## CsAsSeS5 (Pmn21)
r2SCAN+rVV10 results
shear modulus: 4 GPa
Young's modulus: 10 GPa

## Sr₂Si₅N₈ (No. 9)
an estimate of Ce³⁺'s light (r2SCAN+U ΔSCF and a learned potential's force constants) results
estimated Stokes shift of Ce³⁺: 0.33 eV
estimated width of each of Ce³⁺'s two emission bands at 300 K: 233 meV

## ScCu14Al (Pmm2), (010) surface
DFT (r2SCAN) results
remark: on the ScCu7 side of (010), N next to Sc, H to Cu and Sc
barrier to splitting adsorbed NH3 in r2SCAN: 1.10 eV
transition-state energy for splitting NH3 in r2SCAN: -0.23 eV

## barium copper oxide (Ba₃Cu₂O) (No. 187)
r2SCAN+rVV10 results
density: 5.45 g/cm³
cohesive energy: 3.81 eV/atom

## CaBiZnVO₆ (No. 4)
DFT (r2SCAN) results
magnetic moment: 0.00 μB per atom

## rubidium gallium aluminum fluoride (RbGa₂AlF₈) (No. 67)
hybrid DFT (HSE06) results
calculated band gap: 5.38 eV

## Ti-Ta-Bi compound TiTaBi (No. 129)
DFT (r2SCAN) results
magnetic moment: 0.00 μB per atom

## nickel iron oxide (NiFe₂O₄) (No. 122), (110) surface plane
DFT (r2SCAN) results
surface energy: 1.56 J/m²

## potassium mercury telluride (K₂HgTe) (No. 123), (001) surface plane
DFT (r2SCAN) results
surface energy: 0.24 J/m²

## ordered Ge₀.₅Si₀.₅Se₂ (No. 82)
DFT (r2SCAN) results
shear modulus: 3 GPa
Young's modulus: 7 GPa

## TeI (No. 164)
r2SCAN+D4 results
calculated least direct gap: 0.45 eV
lab value: TeI (α, P-1): band gap = 1.3 eV (single crystal, electrical conductivity vs temperature)

## yttrium iron boride (YFe₁₁B) (No. 129)
DFT (r2SCAN) results
largest atomic moment: 2.81 μB
magnetisation: 2.00 T
size of the spin polarisation at Fermi level: 55 %
lead of parallel spins over the best other order: 45 meV per magnetic atom